With PBEsol, we obtain for the band of the O-H stretch of hydrogen-bonded OH bonded to two Hf (the 2nd highest in wavenumber of 3 such; one mode per cell) at the reacting site before the step O-H* + (O)2HfCl2* → (O)3HfCl* + HCl (earlier: HfCl4 binds at O-H and loses Cl as HCl, then the grafted group loses Cl as HCl to another O-H; one surface proton had also moved) on OH-terminated monoclinic HfO2(001) (7.6 bridging OH nm⁻²) (supercell cross-section 1.1 nm²) (remark: not checked against measurements) an IR intensity per cell from the dynamic dipole normal to the surface of 3.6 km/mol.